carbon diselenide (space group Cmce), at 2 GPa by r2SCAN+D3(BJ) → enthalpy difference with respect to the P42/mnm structure -34.03 meV atom⁻¹